First-principles data

PBEsol run on ordered W₀.₂₅Mo₀.₇₅ (Pmma, no. 51) finished: electronic density of states near the Fermi level (within about 0.2 eV) = 0.581 states/eV per atom
WC run on ordered Ge₀.₇₅Sn₀.₂₅ (P4̄m2, no. 115), +2% biaxial strain in the (100) plane finished: electronic density of states near the Fermi level (within about 0.2 eV) = 0.086 states/eV per atom